Computed values

| formula | case | theory | remark | initial-state part of the In 3d5/2 shift (relative to In bonded to 3 C in gaseous InMe3, after adding the adsorbate-free surface's work function) [eV] |
|---|---|---|---|---|
| TiN(111), with a full layer of NH in the places of the next N | In atom (in C2H6In; bonded to 2 C, and to 2 N of the surface) of the adsorbed product of the step N-H* + InMe3 → N-InMe2* + CH4, coverage 1.08 per nm² | r2SCAN ΔSCF on r2SCAN+rVV10 geometries | not checked against measurements; an idealized termination; the product may have lower forms | -1.09 |